DFT results

formula  functional  Hf-N distance in the transition state (breaking bond) [Å]  magnitude of the transition state's imaginary frequency (rigid slab) [cm-1]  net Bader charge on the adsorbate in the transition state [e]  zero-point correction to the forward barrier [eV]
HfN(100) surface step HfNCl(a) → HfCl(a) + N(a) (Hf/N-terminated face)  rev-vdW-DF2  3.74  44  -1.16  -0.02